Relaxed structures from a DFT study of S on Nb's site at the 1/2⟨111⟩ edge dislocation in Nb (Im-3m)

They can include metastable forms and reference structures, such as a clean host or a free molecule. Learned potentials proposed many of the starting structures, and made any amorphous part.

The defect in the dipole's cell (Nb413S), relaxed in PBEsol with the first 229 atoms held:
414
Lattice="32.6508 0 0 0.5205 27.8185 -2.6723 0 0 8.0168" pbc="T T T"
Nb 3.41 17.716 -1.375
Nb 6.192 17.789 -1.361
Nb 11.879 22.409 -1.353
Nb 14.924 26.809 -1.356
Nb 11.954 26.943 -1.353
Nb 9.033 27.004 -1.351
Nb 14.547 17.658 -1.321
Nb 8.995 17.804 -1.336
Nb 11.789 17.762 -1.32
Nb 6.155 22.422 -1.344
Nb 9.017 22.437 -1.348
Nb 6.121 26.969 -1.348
Nb 3.302 5.685 -0.053
Nb 6.39 5.885 -0.086
Nb 15.481 1.141 0.003
Nb 3.584 1.307 -0.032
Nb 12.477 1.31 0.004
Nb 6.557 1.438 -0.029
Nb 9.505 1.443 -0.002
Nb 21.5 5.403 -0.008
Nb 18.624 5.462 0.002
Nb 30.104 5.469 -0.021
Nb 0.351 5.561 -0.037
Nb 15.724 5.557 0.021
Nb 12.765 5.692 0.037
Nb 21.573 10.046 -0.038
Nb 24.371 10.016 -0.019
Nb 27.172 10.042 0.006
Nb 18.805 10.137 -0.041
Nb 29.946 10.129 0.016
Nb 16.091 10.279 -0.03
Nb 32.67 10.267 0.012
Nb 2.693 10.448 0
Nb 13.425 10.468 -0.014
Nb 5.356 10.669 -0.003
Nb 10.761 10.688 -0.009
Nb 8.059 10.792 -0.005
Nb 16.256 15.135 0.001
Nb 2.559 15.285 -0.034
Nb 13.566 15.306 0.016
Nb 5.293 15.411 -0.029
Nb 10.831 15.423 0.014
Nb 8.061 15.461 -0.008
Nb 5.227 20.105 -0.019
Nb 8.063 20.132 -0.009
Nb 10.899 20.116 -0.001
Nb 13.72 20.061 -0.001
Nb 13.863 24.626 -0.031
Nb 5.172 24.683 -0.001
Nb 8.065 24.728 -0.011
Nb 10.952 24.707 -0.021
Nb 9.659 5.895 0.06
Nb 4.67 8.166 1.25
Nb 7.227 8.385 1.241
Nb 17.57 3.249 1.349
Nb 32.135 3.3 1.299
Nb 2.482 3.455 1.286
Nb 5.515 3.633 1.29
Nb 8.533 3.694 1.328
Nb 20.587 7.726 1.312
Nb 23.418 7.691 1.316
Nb 26.255 7.699 1.328
Nb 29.085 7.746 1.334
Nb 17.778 7.8 1.318
Nb 31.895 7.833 1.331
Nb 15.009 7.916 1.344
Nb 2.006 7.959 1.305
Nb 17.977 12.588 1.302
Nb 1.711 12.812 1.332
Nb 15.299 12.77 1.318
Nb 4.395 12.996 1.317
Nb 12.624 12.958 1.338
Nb 7.131 13.103 1.322
Nb 9.905 13.091 1.343
Nb 4.333 17.747 1.3
Nb 7.125 17.8 1.319
Nb 9.928 17.796 1.343
Nb 7.11 22.431 1.327
Nb 9.97 22.432 1.323
Nb 12.837 22.391 1.317
Nb 4.16 26.903 1.324
Nb 12.938 26.906 1.319
Nb 7.095 26.991 1.324
Nb 10.002 26.994 1.32
Nb 14.587 3.4 1.363
Nb 11.556 3.588 1.361
Nb 12.324 8.103 1.392
Nb 9.76 8.363 1.449
Nb 12.713 17.734 1.354
Nb 1.583 1.199 2.643
Nb 4.579 1.356 2.639
Nb 7.54 1.46 2.65
Nb 31.067 5.497 2.647
Nb 1.327 5.598 2.631
Nb 4.307 5.744 2.611
Nb 7.445 5.911 2.619
Nb 22.504 10.029 2.639
Nb 19.723 10.1 2.63
Nb 16.988 10.227 2.637
Nb 3.465 15.334 2.638
Nb 6.213 15.436 2.649
Nb 11.918 24.685 2.648
Nb 13.477 1.254 2.675
Nb 10.491 1.409 2.674
Nb 19.585 5.438 2.669
Nb 22.454 5.392 2.662
Nb 28.182 5.424 2.655
Nb 16.697 5.521 2.687
Nb 13.761 5.641 2.702
Nb 10.708 5.841 2.738
Nb 25.306 10.019 2.662
Nb 28.101 10.064 2.683
Nb 30.86 10.171 2.688
Nb 0.913 10.322 2.68
Nb 14.311 10.4 2.653
Nb 3.578 10.52 2.668
Nb 11.655 10.622 2.663
Nb 6.257 10.727 2.669
Nb 8.96 10.781 2.669
Nb 14.467 15.253 2.684
Nb 11.748 15.392 2.689
Nb 8.987 15.458 2.673
Nb 6.172 20.118 2.656
Nb 9.008 20.131 2.667
Nb 11.842 20.102 2.672
Nb 6.139 24.705 2.668
Nb 9.026 24.729 2.659
Nb 5.519 8.267 3.889
Nb 0.478 3.348 3.967
Nb 15.587 3.345 4.031
Nb 3.492 3.516 3.958
Nb 12.568 3.525 4.036
Nb 6.523 3.672 3.973
Nb 9.539 3.677 4.014
Nb 21.529 7.71 3.985
Nb 24.364 7.689 3.992
Nb 27.2 7.711 4.003
Nb 18.711 7.77 3.987
Nb 30.025 7.771 4.008
Nb 0.172 7.871 3.996
Nb 15.926 7.873 4.006
Nb 2.905 8.016 3.965
Nb 13.208 8.029 4.043
Nb 8.07 8.384 3.988
Nb 18.876 12.534 3.97
Nb 16.19 12.708 3.986
Nb 32.579 12.689 4.011
Nb 2.602 12.876 4
Nb 13.518 12.897 4.004
Nb 5.299 13.046 3.986
Nb 8.057 13.111 4.001
Nb 10.819 13.059 4.019
Nb 13.632 17.699 4.026
Nb 5.261 17.772 3.977
Nb 8.06 17.805 4
Nb 10.86 17.782 4.021
Nb 5.198 22.408 4.001
Nb 8.063 22.436 3.999
Nb 10.923 22.423 3.994
Nb 13.797 22.369 3.985
Nb 5.144 26.94 3.997
Nb 13.928 26.86 3.991
Nb 8.065 27.003 3.995
Nb 10.976 26.972 3.992
Nb 10.613 8.295 4.126
Nb 14.479 1.197 5.348
Nb 2.585 1.254 5.315
Nb 5.571 1.402 5.312
Nb 11.483 1.362 5.349
Nb 8.523 1.462 5.334
Nb 20.543 5.418 5.339
Nb 29.142 5.445 5.326
Nb 32.032 5.528 5.313
Nb 2.31 5.639 5.299
Nb 5.342 5.82 5.266
Nb 23.437 10.02 5.318
Nb 26.24 10.027 5.343
Nb 20.645 10.069 5.304
Nb 17.893 10.18 5.306
Nb 15.199 10.337 5.321
Nb 1.804 10.383 5.349
Nb 12.541 10.544 5.335
Nb 4.464 10.599 5.34
Nb 9.86 10.743 5.339
Nb 7.158 10.771 5.339
Nb 4.376 15.377 5.312
Nb 7.136 15.454 5.328
Nb 4.285 20.088 5.324
Nb 7.117 20.128 5.332
Nb 9.954 20.126 5.343
Nb 12.782 20.083 5.344
Nb 4.203 24.656 5.346
Nb 7.102 24.72 5.337
Nb 9.988 24.722 5.328
Nb 12.888 24.658 5.317
Nb 17.661 5.49 5.352
Nb 14.746 5.596 5.37
Nb 11.752 5.76 5.393
Nb 8.58 5.912 5.356
Nb 29.026 10.093 5.359
Nb 31.768 10.217 5.36
Nb 15.363 15.196 5.351
Nb 9.91 15.445 5.353
Nb 12.66 15.353 5.362
Nb 1.477 3.4 6.634
Nb 4.504 3.579 6.631
Nb 3.794 8.084 6.621
Nb 6.368 8.347 6.551
Nb 16.581 3.294 6.699
Nb 13.58 3.459 6.709
Nb 10.547 3.64 6.699
Nb 7.53 3.692 6.659
Nb 19.647 7.746 6.658
Nb 22.473 7.699 6.658
Nb 25.31 7.691 6.669
Nb 28.143 7.726 6.677
Nb 16.848 7.834 6.669
Nb 30.961 7.8 6.679
Nb 1.093 7.912 6.66
Nb 14.101 7.968 6.701
Nb 8.903 8.386 6.742
Nb 17.082 12.647 6.652
Nb 0.82 12.751 6.68
Nb 14.409 12.833 6.669
Nb 3.497 12.938 6.667
Nb 11.725 13.014 6.689
Nb 6.211 13.083 6.66
Nb 8.982 13.107 6.681
Nb 11.458 8.194 6.768
Nb 23.589 21.938 -1.46
Nb 22.604 17.137 -1.356
Nb 25.274 17.111 -1.352
Nb 27.977 17.179 -1.365
Nb 19.929 17.316 -1.35
Nb 30.654 17.395 -1.365
Nb 0.681 17.577 -1.375
Nb 20.569 22.092 -1.408
Nb 17.643 22.239 -1.38
Nb 14.754 22.34 -1.362
Nb 23.895 26.336 -1.359
Nb 20.924 26.482 -1.374
Nb 17.923 26.654 -1.369
Nb 17.253 17.499 -1.336
Nb 30.129 22.151 -1.296
Nb 33.05 22.281 -1.329
Nb 3.28 22.371 -1.341
Nb 26.836 26.396 -1.337
Nb 29.815 26.541 -1.319
Nb 32.823 26.71 -1.332
Nb 3.169 26.86 -1.346
Nb 27.106 21.923 -1.249
Nb 21.873 19.59 -0.127
Nb 22.8 24.162 -0.066
Nb 19.801 24.324 -0.057
Nb 24.35 0.8 -0.016
Nb 21.445 0.854 -0.013
Nb 27.262 0.863 -0.014
Nb 18.487 0.982 -0.007
Nb 30.225 0.99 -0.017
Nb 0.579 1.147 -0.026
Nb 24.36 5.382 -0.014
Nb 27.222 5.404 -0.017
Nb 21.64 14.796 -0.029
Nb 24.379 14.754 -0.02
Nb 27.119 14.775 -0.012
Nb 29.832 14.91 -0.011
Nb 18.943 14.953 -0.016
Nb 32.519 15.101 -0.025
Nb 24.461 19.666 -0.047
Nb 19.234 19.814 -0.044
Nb 29.584 19.754 0.02
Nb 16.506 19.95 -0.013
Nb 32.286 19.923 -0.011
Nb 2.414 20.039 -0.025
Nb 25.864 24.071 0.01
Nb 28.911 24.26 0.036
Nb 16.809 24.505 -0.046
Nb 31.932 24.453 0.026
Nb 2.25 24.595 0.008
Nb 27.018 19.455 0.08
Nb 20.508 3.142 1.34
Nb 23.397 3.088 1.328
Nb 26.277 3.102 1.314
Nb 29.184 3.182 1.308
Nb 20.697 12.448 1.298
Nb 23.451 12.381 1.312
Nb 26.212 12.39 1.327
Nb 28.963 12.47 1.343
Nb 31.679 12.625 1.343
Nb 23.507 17.144 1.303
Nb 20.813 17.235 1.318
Nb 26.17 17.156 1.319
Nb 28.877 17.24 1.312
Nb 18.141 17.437 1.33
Nb 31.548 17.458 1.307
Nb 1.584 17.625 1.295
Nb 15.457 17.605 1.35
Nb 21.564 22.007 1.262
Nb 18.608 22.19 1.286
Nb 1.362 22.316 1.339
Nb 15.713 22.309 1.306
Nb 4.239 22.393 1.33
Nb 24.871 26.28 1.325
Nb 21.928 26.398 1.309
Nb 27.822 26.428 1.34
Nb 18.93 26.588 1.302
Nb 30.813 26.596 1.347
Nb 1.171 26.765 1.334
Nb 15.92 26.762 1.312
Nb 28.131 22 1.4
Nb 31.121 22.198 1.36
S 25.531 22.199 1.657
Nb 22.676 19.463 2.522
Nb 22.545 14.763 2.647
Nb 0.763 15.162 2.645
Nb 20.116 19.744 2.614
Nb 25.232 19.729 2.603
Nb 3.348 20.067 2.649
Nb 23.905 24.004 2.611
Nb 20.828 24.248 2.612
Nb 17.797 24.45 2.619
Nb 14.836 24.591 2.637
Nb 22.421 0.811 2.665
Nb 25.32 0.795 2.659
Nb 19.478 0.932 2.664
Nb 28.246 0.894 2.662
Nb 31.224 1.041 2.654
Nb 16.484 1.089 2.671
Nb 25.314 5.384 2.656
Nb 25.285 14.756 2.651
Nb 28.026 14.813 2.664
Nb 19.836 14.885 2.651
Nb 30.728 14.976 2.657
Nb 17.152 15.071 2.667
Nb 30.466 19.825 2.678
Nb 17.419 19.906 2.652
Nb 0.55 19.962 2.657
Nb 14.648 20.026 2.67
Nb 26.943 24.188 2.734
Nb 29.92 24.334 2.711
Nb 32.919 24.511 2.693
Nb 3.227 24.63 2.676
Nb 27.835 19.561 2.758
Nb 22.606 21.932 3.946
Nb 19.584 22.147 3.948
Nb 21.475 3.113 4.008
Nb 24.354 3.078 3.993
Nb 27.237 3.121 3.983
Nb 18.558 3.205 4.017
Nb 30.159 3.214 3.979
Nb 21.611 12.412 3.974
Nb 24.37 12.37 3.989
Nb 27.131 12.408 4.006
Nb 29.875 12.516 4.017
Nb 24.397 17.107 3.967
Nb 27.073 17.137 3.976
Nb 21.703 17.168 3.993
Nb 29.755 17.33 3.983
Nb 19.035 17.376 4.002
Nb 32.437 17.518 3.975
Nb 16.359 17.553 4.017
Nb 2.495 17.674 3.967
Nb 32.076 22.244 4.025
Nb 2.319 22.345 4.005
Nb 16.671 22.273 3.971
Nb 22.908 26.376 3.971
Nb 25.843 26.35 4.008
Nb 19.93 26.53 3.968
Nb 28.816 26.49 4.028
Nb 16.921 26.706 3.98
Nb 31.823 26.66 4.017
Nb 2.173 26.814 4.002
Nb 26.109 21.945 4.119
Nb 29.146 22.089 4.058
Nb 23.596 19.461 5.214
Nb 23.388 0.791 5.331
Nb 26.286 0.82 5.327
Nb 20.465 0.881 5.333
Nb 29.231 0.942 5.331
Nb 17.488 1.033 5.339
Nb 32.227 1.094 5.323
Nb 23.407 5.382 5.333
Nb 26.265 5.391 5.327
Nb 23.461 14.742 5.325
Nb 20.734 14.832 5.318
Nb 26.204 14.752 5.324
Nb 28.932 14.852 5.337
Nb 18.047 15.013 5.335
Nb 31.622 15.042 5.323
Nb 1.659 15.225 5.314
Nb 21.016 19.684 5.261
Nb 18.334 19.865 5.314
Nb 31.365 19.879 5.341
Nb 1.478 20.006 5.321
Nb 15.581 19.992 5.339
Nb 24.855 24.105 5.345
Nb 21.831 24.2 5.274
Nb 18.797 24.399 5.284
Nb 15.82 24.549 5.304
Nb 26.111 19.459 5.399
Nb 28.68 19.694 5.387
Nb 27.893 24.198 5.408
Nb 30.926 24.399 5.38
Nb 1.264 24.553 5.357
Nb 31.144 3.257 6.647
Nb 19.785 12.489 6.643
Nb 22.433 3.096 6.677
Nb 25.312 3.089 6.66
Nb 19.532 3.175 6.687
Nb 28.209 3.151 6.653
Nb 22.531 12.392 6.651
Nb 25.294 12.374 6.666
Nb 28.05 12.432 6.685
Nb 30.779 12.57 6.689

The defect in the dipole's cell (Nb413S), relaxed in PBEsol with the first 230 atoms held:
414
Lattice="32.6508 0 0 0.5205 27.8185 -2.6723 0 0 8.0168" pbc="T T T"
Nb 25.284 17.039 -1.354
Nb 22.582 17.095 -1.353
Nb 23.793 21.912 -1.389
Nb 20.648 22.086 -1.402
Nb 17.668 22.239 -1.383
Nb 23.89 26.363 -1.35
Nb 20.927 26.477 -1.362
Nb 17.927 26.644 -1.361
Nb 14.924 26.809 -1.356
Nb 19.906 17.304 -1.349
Nb 17.246 17.505 -1.334
Nb 26.84 26.405 -1.327
Nb 3.302 5.685 -0.053
Nb 6.39 5.885 -0.086
Nb 21.847 19.557 -0.133
Nb 19.237 19.814 -0.052
Nb 19.835 24.319 -0.05
Nb 24.354 0.816 -0.009
Nb 21.44 0.858 -0.006
Nb 27.271 0.87 -0.011
Nb 18.482 0.978 -0.004
Nb 15.481 1.141 0.003
Nb 12.477 1.31 0.004
Nb 21.5 5.403 -0.008
Nb 24.36 5.384 -0.013
Nb 27.224 5.407 -0.016
Nb 18.624 5.462 0.002
Nb 30.104 5.469 -0.021
Nb 0.351 5.561 -0.037
Nb 15.724 5.557 0.021
Nb 12.765 5.692 0.037
Nb 21.573 10.046 -0.038
Nb 24.371 10.016 -0.019
Nb 27.172 10.042 0.006
Nb 18.805 10.137 -0.041
Nb 29.946 10.129 0.016
Nb 16.091 10.279 -0.03
Nb 13.425 10.468 -0.014
Nb 24.377 14.71 -0.019
Nb 21.621 14.776 -0.034
Nb 27.14 14.761 -0.001
Nb 18.927 14.946 -0.017
Nb 16.256 15.135 0.001
Nb 24.396 19.438 -0.031
Nb 25.882 24.14 0.009
Nb 22.866 24.154 -0.032
Nb 16.822 24.494 -0.044
Nb 9.659 5.895 0.06
Nb 4.67 8.166 1.25
Nb 7.227 8.385 1.241
Nb 20.5 3.145 1.339
Nb 23.394 3.094 1.328
Nb 26.281 3.11 1.319
Nb 17.57 3.249 1.349
Nb 29.187 3.184 1.31
Nb 32.135 3.3 1.299
Nb 2.482 3.455 1.286
Nb 5.515 3.633 1.29
Nb 8.533 3.694 1.328
Nb 20.587 7.726 1.312
Nb 23.418 7.691 1.316
Nb 26.255 7.699 1.328
Nb 29.085 7.746 1.334
Nb 17.778 7.8 1.318
Nb 31.895 7.833 1.331
Nb 15.009 7.916 1.344
Nb 2.006 7.959 1.305
Nb 20.691 12.442 1.295
Nb 23.449 12.367 1.309
Nb 26.223 12.377 1.333
Nb 28.975 12.471 1.346
Nb 17.977 12.588 1.302
Nb 15.299 12.77 1.318
Nb 23.482 17.05 1.316
Nb 26.185 17.077 1.317
Nb 20.791 17.225 1.321
Nb 18.135 17.444 1.333
Nb 24.929 21.908 1.348
Nb 21.684 22.006 1.252
Nb 18.651 22.197 1.285
Nb 21.92 26.427 1.311
Nb 24.873 26.358 1.333
Nb 27.831 26.449 1.347
Nb 18.929 26.586 1.311
Nb 15.924 26.755 1.314
Nb 14.587 3.4 1.363
Nb 11.556 3.588 1.361
Nb 12.324 8.103 1.392
Nb 9.76 8.363 1.449
Nb 22.695 19.476 2.53
Nb 31.067 5.497 2.647
Nb 1.327 5.598 2.631
Nb 4.307 5.744 2.611
Nb 7.445 5.911 2.619
Nb 22.504 10.029 2.639
Nb 19.723 10.1 2.63
Nb 16.988 10.227 2.637
Nb 22.532 14.739 2.639
Nb 19.82 14.884 2.649
Nb 20.125 19.745 2.602
Nb 17.428 19.921 2.644
Nb 20.848 24.253 2.623
Nb 17.82 24.44 2.623
Nb 22.415 0.834 2.666
Nb 25.322 0.824 2.663
Nb 19.474 0.93 2.667
Nb 28.252 0.904 2.662
Nb 16.484 1.085 2.673
Nb 13.477 1.254 2.675
Nb 19.585 5.438 2.669
Nb 22.454 5.392 2.662
Nb 25.314 5.388 2.658
Nb 28.182 5.424 2.655
Nb 16.697 5.521 2.687
Nb 13.761 5.641 2.702
Nb 10.708 5.841 2.738
Nb 25.306 10.019 2.662
Nb 28.101 10.064 2.683
Nb 30.86 10.171 2.688
Nb 14.311 10.4 2.653
Nb 11.655 10.622 2.663
Nb 25.303 14.714 2.66
Nb 17.146 15.073 2.667
Nb 25.23 19.433 2.723
Nb 23.873 24.131 2.653
Nb 26.89 24.174 2.693
Nb 5.519 8.267 3.889
Nb 22.733 21.94 3.919
Nb 21.468 3.121 4.008
Nb 24.356 3.092 3.997
Nb 27.246 3.13 3.988
Nb 18.552 3.208 4.018
Nb 30.165 3.218 3.98
Nb 0.478 3.348 3.967
Nb 15.587 3.345 4.031
Nb 12.568 3.525 4.036
Nb 6.523 3.672 3.973
Nb 9.539 3.677 4.014
Nb 21.529 7.71 3.985
Nb 24.364 7.689 3.992
Nb 27.2 7.711 4.003
Nb 18.711 7.77 3.987
Nb 30.025 7.771 4.008
Nb 0.172 7.871 3.996
Nb 15.926 7.873 4.006
Nb 2.905 8.016 3.965
Nb 13.208 8.029 4.043
Nb 8.07 8.384 3.988
Nb 21.606 12.408 3.969
Nb 24.373 12.36 3.989
Nb 27.144 12.4 4.012
Nb 18.876 12.534 3.97
Nb 16.19 12.708 3.986
Nb 24.383 17.029 3.989
Nb 21.682 17.154 3.994
Nb 19.022 17.378 4
Nb 16.354 17.561 4.016
Nb 19.643 22.148 3.95
Nb 16.693 22.278 3.967
Nb 22.907 26.388 3.986
Nb 25.856 26.374 4.014
Nb 19.931 26.53 3.982
Nb 16.925 26.699 3.984
Nb 10.613 8.295 4.126
Nb 26.003 21.923 4.066
Nb 23.555 19.439 5.239
Nb 20.999 19.66 5.246
Nb 23.385 0.819 5.338
Nb 26.294 0.843 5.334
Nb 20.46 0.89 5.339
Nb 29.24 0.946 5.333
Nb 17.484 1.03 5.343
Nb 14.479 1.197 5.348
Nb 20.543 5.418 5.339
Nb 23.407 5.386 5.333
Nb 26.268 5.395 5.329
Nb 29.142 5.445 5.326
Nb 32.032 5.528 5.313
Nb 2.31 5.639 5.299
Nb 5.342 5.82 5.266
Nb 23.437 10.02 5.318
Nb 26.24 10.027 5.343
Nb 20.645 10.069 5.304
Nb 17.893 10.18 5.306
Nb 15.199 10.337 5.321
Nb 12.541 10.544 5.335
Nb 23.452 14.719 5.317
Nb 26.226 14.729 5.34
Nb 20.717 14.826 5.315
Nb 18.036 15.011 5.334
Nb 18.34 19.873 5.304
Nb 24.876 24.126 5.34
Nb 21.859 24.197 5.301
Nb 18.825 24.383 5.294
Nb 15.83 24.543 5.306
Nb 17.661 5.49 5.352
Nb 14.746 5.596 5.37
Nb 11.752 5.76 5.393
Nb 8.58 5.912 5.356
Nb 29.026 10.093 5.359
Nb 31.768 10.217 5.36
Nb 26.088 19.455 5.444
Nb 31.147 3.257 6.648
Nb 1.477 3.4 6.634
Nb 3.794 8.084 6.621
Nb 6.368 8.347 6.551
Nb 22.526 12.383 6.646
Nb 19.78 12.485 6.64
Nb 22.432 3.104 6.676
Nb 25.318 3.097 6.667
Nb 19.529 3.174 6.687
Nb 28.215 3.155 6.657
Nb 16.581 3.294 6.699
Nb 13.58 3.459 6.709
Nb 10.547 3.64 6.699
Nb 7.53 3.692 6.659
Nb 19.647 7.746 6.658
Nb 22.473 7.699 6.658
Nb 25.31 7.691 6.669
Nb 28.143 7.726 6.677
Nb 16.848 7.834 6.669
Nb 30.961 7.8 6.679
Nb 1.093 7.912 6.66
Nb 14.101 7.968 6.701
Nb 8.903 8.386 6.742
Nb 25.299 12.364 6.67
Nb 28.062 12.431 6.688
Nb 17.082 12.647 6.652
Nb 14.409 12.833 6.669
Nb 11.458 8.194 6.768
Nb 27.978 17.201 -1.358
Nb 30.64 17.416 -1.377
Nb 0.668 17.598 -1.39
Nb 3.365 17.681 -1.419
Nb 14.757 22.347 -1.36
Nb 3.25 22.378 -1.368
Nb 11.946 26.941 -1.352
Nb 14.549 17.656 -1.317
Nb 8.994 17.804 -1.314
Nb 11.797 17.76 -1.306
Nb 6.156 17.859 -1.318
Nb 27.054 21.979 -1.279
Nb 30.113 22.169 -1.32
Nb 6.112 22.349 -1.301
Nb 33.054 22.255 -1.332
Nb 9.003 22.422 -1.32
Nb 11.878 22.409 -1.338
Nb 29.826 26.548 -1.327
Nb 32.83 26.709 -1.334
Nb 3.173 26.849 -1.345
Nb 6.12 26.953 -1.347
Nb 9.024 26.993 -1.348
Nb 2.471 20.035 -0.054
Nb 30.234 0.993 -0.014
Nb 0.584 1.146 -0.023
Nb 3.588 1.303 -0.029
Nb 6.558 1.434 -0.032
Nb 9.502 1.441 -0.004
Nb 32.671 10.271 0.012
Nb 2.696 10.453 0.002
Nb 5.356 10.677 -0.001
Nb 10.758 10.691 -0.009
Nb 8.055 10.799 -0.007
Nb 29.843 14.926 -0.018
Nb 32.519 15.12 -0.035
Nb 2.564 15.302 -0.03
Nb 13.566 15.303 0.019
Nb 10.825 15.427 0.024
Nb 5.289 15.463 -0.026
Nb 8.045 15.491 -0.005
Nb 29.544 19.787 0.017
Nb 32.269 19.932 -0.027
Nb 16.51 19.964 -0.015
Nb 8.084 20.121 0.021
Nb 10.931 20.111 0.021
Nb 13.722 20.063 0.005
Nb 28.919 24.283 0.026
Nb 31.944 24.449 0.017
Nb 2.261 24.575 0.012
Nb 5.166 24.644 0.003
Nb 13.858 24.629 -0.027
Nb 8.036 24.693 -0.004
Nb 10.933 24.698 -0.009
Nb 26.942 19.526 0.099
S 5.502 20.193 0.272
Nb 31.685 12.632 1.339
Nb 1.715 12.821 1.327
Nb 4.398 13.015 1.318
Nb 12.621 12.959 1.34
Nb 7.127 13.126 1.319
Nb 9.899 13.094 1.344
Nb 28.869 17.277 1.311
Nb 31.534 17.486 1.292
Nb 1.599 17.646 1.273
Nb 4.345 17.822 1.257
Nb 7.13 17.828 1.343
Nb 31.1 22.205 1.347
Nb 1.383 22.298 1.319
Nb 4.25 22.343 1.313
Nb 15.721 22.314 1.304
Nb 9.95 22.417 1.34
Nb 12.832 22.399 1.33
Nb 30.827 26.602 1.345
Nb 1.182 26.76 1.331
Nb 4.163 26.893 1.327
Nb 12.931 26.904 1.32
Nb 7.089 26.972 1.322
Nb 9.992 26.986 1.321
Nb 15.455 17.611 1.35
Nb 12.717 17.727 1.367
Nb 9.928 17.798 1.358
Nb 28.098 22.057 1.373
Nb 7.089 22.386 1.356
Nb 1.587 1.197 2.645
Nb 4.582 1.35 2.639
Nb 7.537 1.454 2.647
Nb 30.735 14.99 2.646
Nb 0.763 15.176 2.634
Nb 3.464 15.346 2.639
Nb 6.201 15.477 2.642
Nb 0.558 19.97 2.619
Nb 3.352 20.059 2.649
Nb 14.838 24.589 2.64
Nb 31.234 1.038 2.654
Nb 10.486 1.403 2.674
Nb 0.914 10.325 2.68
Nb 3.58 10.527 2.671
Nb 6.256 10.734 2.667
Nb 8.957 10.786 2.667
Nb 28.047 14.808 2.667
Nb 14.465 15.252 2.687
Nb 11.746 15.391 2.698
Nb 8.979 15.467 2.679
Nb 27.785 19.627 2.739
Nb 30.439 19.847 2.674
Nb 14.652 20.035 2.674
Nb 6.175 20.107 2.738
Nb 9.018 20.123 2.706
Nb 11.846 20.101 2.688
Nb 29.931 24.345 2.698
Nb 32.936 24.501 2.683
Nb 3.226 24.626 2.684
Nb 6.127 24.674 2.67
Nb 9.007 24.716 2.666
Nb 11.905 24.685 2.656
Nb 2.506 17.692 3.935
Nb 3.493 3.514 3.958
Nb 29.884 12.518 4.016
Nb 32.582 12.693 4.009
Nb 2.603 12.877 3.997
Nb 13.517 12.897 4.006
Nb 5.3 13.063 3.987
Nb 8.052 13.12 3.999
Nb 10.813 13.061 4.02
Nb 27.087 17.133 3.985
Nb 29.754 17.354 3.974
Nb 32.427 17.538 3.954
Nb 13.635 17.696 4.034
Nb 5.262 17.791 4
Nb 8.049 17.81 4.036
Nb 10.859 17.779 4.038
Nb 29.115 22.119 4.031
Nb 32.085 22.241 4.012
Nb 2.343 22.319 3.982
Nb 5.194 22.383 4.033
Nb 8.037 22.42 4.039
Nb 10.91 22.422 4.011
Nb 13.794 22.374 3.993
Nb 28.827 26.498 4.018
Nb 31.832 26.655 4.015
Nb 2.182 26.81 4
Nb 5.144 26.932 3.997
Nb 13.924 26.861 3.992
Nb 8.056 26.995 3.993
Nb 10.967 26.97 3.993
Nb 32.231 1.094 5.325
Nb 2.586 1.25 5.318
Nb 5.571 1.399 5.31
Nb 11.479 1.36 5.348
Nb 8.518 1.458 5.331
Nb 1.807 10.384 5.35
Nb 4.467 10.604 5.343
Nb 9.857 10.744 5.338
Nb 7.156 10.779 5.336
Nb 28.95 14.865 5.333
Nb 31.624 15.05 5.312
Nb 1.655 15.235 5.301
Nb 4.388 15.4 5.313
Nb 7.134 15.467 5.329
Nb 31.346 19.893 5.331
Nb 1.482 19.999 5.308
Nb 15.585 20.003 5.338
Nb 12.786 20.086 5.35
Nb 1.267 24.545 5.35
Nb 7.096 24.711 5.34
Nb 9.974 24.716 5.34
Nb 12.878 24.66 5.324
Nb 15.363 15.195 5.352
Nb 9.906 15.446 5.364
Nb 12.658 15.351 5.369
Nb 28.655 19.714 5.381
Nb 4.286 20.073 5.366
Nb 7.134 20.116 5.382
Nb 9.956 20.12 5.377
Nb 27.906 24.223 5.369
Nb 30.936 24.402 5.364
Nb 4.211 24.635 5.353
Nb 4.505 3.578 6.631
Nb 30.786 12.572 6.688
Nb 0.821 12.752 6.677
Nb 3.499 12.954 6.667
Nb 11.721 13.014 6.691
Nb 6.211 13.103 6.662
Nb 8.977 13.116 6.683
